DFT results

Task: estimate the rev-vdW-DF2 result for an ordered monolayer of the carboxylic acid C11H5F17O2 (R-COOH → RCOO* + ½ H2, R = 1H,1H,2H,2H-perfluorodecyl) on bare Al(111) (2.42 molecules per nm², 1 per cell) (remark: not checked against measurements).
Answer: Φ_bare 4.27 eV